When Sc2Pd4In3 (P-3m1) is calculated with DFT (r2SCAN), the In 5p orbital occupancy per atom is 2.3 and the In 5p-band center vs. EF (occupied states) is -3.17 eV.